| Formula | Symmetry | System | Functional | Remark | Result |
|---|---|---|---|---|---|
| Ti atom at an interstitial site inside a suspended 2H-MoTe2 monolayer | - | - | rev-vdW-DF2 | - | equilibrium charge state at midgap 0.00 e |
| Ag(111) (clean surface) | - | ordered monolayer of the phosphonic acid C12H27O3P (R-PO(OH)2 → RPO3H* + ½ H2, R = dodecyl), grafting density 3.97 molecules/nm², 2 per simulation cell | optB88-vdW on rev-vdW-DF2 geometries | not checked against measurements; noisy by about 0.05 eV | Φ_bare 4.81 eV |
| amorphous MgAl2O4 | - | reaction Mg-O + H2O → Mg-OH + H-O of one molecule with one Mg-O bond, at one 2.14 Å bond picked for a low product, with the attacked Mg bonded to 5 O, and the leaving O to 2 Al and 2 Mg at angles of 106°, 116° and 130° to the bond | rev-vdW-DF2 on r2SCAN+rVV10 geometries | the same calculation in r2SCAN+rVV10 missed its lab check on reaction energies; a learned potential made the glass; other bonds change too; the search is unsure in glasses with a metal; includes a lasting rearrangement of the glass | product-state energy with the free molecule plus empty glass as the zero of energy (negative = more stable) -0.88 eV |
| gaseous Hf(NHSiH2NHSiH2(cyclo[CHCHCHCHCH]))(CH3)2Cp | - | - | ωB97X-D3(BJ) | - | molecular dipole moment 2.78 D |
| free-standing wurtzite (P6_3mc) AlN(0001) slab with 10 cation layers | - | pristine surface | r2SCAN+rVV10 | not checked against measurements | average metal–nitrogen bond distance for N bonded to 3 cations at the negatively poled surface 1.82 Å; ⟨q_Bader⟩ of N bound to 3 cations at the P− face -2.03 e |
| regular Ga atom (as a self-trapping site) near the interface of amorphous HfO2 on amorphous InGaZnO4 | - | 4-coordinated site (all O) in amorphous InGaZnO4, 6.4 Å away from interface 1 | TASK | one site in one model; shallow levels aren't counted | stable charge state q for any E_F in the a-InGaZnO4 gap 0.00 e |
| a-InGaO (In:Ga = 3:1) | - | O atom (bonded to 2 In and 1 Ga at 1.86 to 2.14 Å), pristine, quenched model 3 | LAK on r2SCAN geometries | such values missed their lab check; a learned potential made the glass | ¹⁷O quadrupolar coupling constant C_Q 5.01 MHz |
| amorphous hydrogenated silicon with 10 at.% hydrogen content (simulated as H12Si108) | - | reaction Si-Si + HF → Si-F + H-Si of one molecule with one Si-Si bond, lowest value found among bonds of this type | PBE0-D3(BJ) on r2SCAN+rVV10 geometries | barely checked against measurements; a learned potential made the glass; some cells of the glass have a lower form; probably about 0.2 eV too low, to judge by coupled cluster on molecules | transition-state energy relative to the gas-phase molecule and pristine glass 0.39 eV |
| NiI* + * → Ni* + I* on Ni(111), with * a surface site | - | - | optB88-vdW//rev-vdW-DF2 | the same calculation in rev-vdW-DF2 missed its lab check | forward barrier E_a,fwd, referenced to the adsorbed reactant 0.14 eV |
| non-crystalline SiO2 carrying 4.1 fluorine atoms per nm² of surface | - | surface F atom (bonded to Si; 0.2 Å below the surface's top heavy atom; one of 6 alike) | r2SCAN+rVV10 | one small patch, and a learned potential made the glass; the surface is metastable, as it has a lower form | interatomic distance between bonded F and Si atoms 1.57 Å |
| the reaction Ti(CH3CH(CH2)CH3)CpCl2* + H* → TiCpCl2* + CH3CH(CH3)CH3* on Al-terminated Al3Ti(110) | - | - | rev-vdW-DF2 | this method puts whole depositions too far uphill | ΔE_rxn (species adsorbed separately) -1.37 eV |
| a-Ta2O5 (4.7 OH/nm²) | - | reaction O-H* + SiMe3(NMe2) → O-SiMe3* + HNMe2 (SiMe3(NMe2) = (dimethylamino)trimethylsilane), 1.27 nm² periodic slab, gas held at 10 Pa | transition-state theory on r2SCAN+rVV10 | this method missed its lab check on sticking probabilities; a lower path may exist; one patch of a glass that a learned potential made; the slab has a lower form; with estimated vibrations | log10(r_net / s⁻¹) per site at 150 °C, competing reactions neglected 4.4; log10(r_net / s⁻¹) per site at 250 °C, competing reactions neglected 4.1; log10(r_net / s⁻¹) per site at 350 °C, competing reactions neglected 3.6; log10(r_net / s⁻¹) per site at 450 °C, competing reactions neglected 3.0 |
| gaseous CuCp(NCMe) | - | name: (acetonitrile)(cyclopentadienyl)copper | binary-encounter-Bethe (BEB) theory on Hartree-Fock orbitals with an ωB97M-V threshold | not checked against measurements; Hartree-Fock's electronic state may differ from DFT's | total electron ionization cross section at 8 eV 0.642 Å²; total electron ionization cross section at 10 eV 1.66 Å²; total electron ionization cross section at 12 eV 2.53 Å²; total electron ionization cross section at 15 eV 4.26 Å²; total electron ionization cross section at 20 eV 7.76 Å²; total electron ionization cross section at 30 eV 13.6 Å² |
| monoclinic ZrO2 | P21/c | Rh on Zr's site, net spin 1 μB at charge -4 and 0 μB at charge -5, in a metastable form at charge -5 | HSE06 | one charge is never the lowest (negative U); it has rearranged away from the named sites; a lower electronic state was found; one vibration describes it poorly; such barriers missed their lab check, and real ones can be far lower | classical electron capture barrier at charge -4 from the configuration coordinate diagram 0.41 eV; Marcus barrier height for electron trapping at the defect with charge -4 0.27 eV |
| Cl atom loss from gaseous BCl(AsH3) to form B(AsH3) | - | - | PBE0-D3(BJ)//ωB97X-D3(BJ) | not checked against measurements; the neutral has a lower form | 0 K bond dissociation energy 4.87 eV |
| CH3C(CH2)NH2* dissociation to CH3C(CH2)NH* + H* on the NiSi(111) surface exposing both Ni and Si | - | - | harmonic transition-state theory on RPBE//rev-vdW-DF2 | - | log10 of the forward rate coefficient in s⁻¹ at 200 °C 1.6; log10 of the forward rate coefficient in s⁻¹ at 300 °C 3.7; log10 of the forward rate coefficient in s⁻¹ at 400 °C 5.1; log10 of the site-normalized backward rate constant in s⁻¹ at unit coverages, 300 °C -1.0; log₁₀ of the surface reaction probability per collision from the gas phase at 300 °C -5.9 |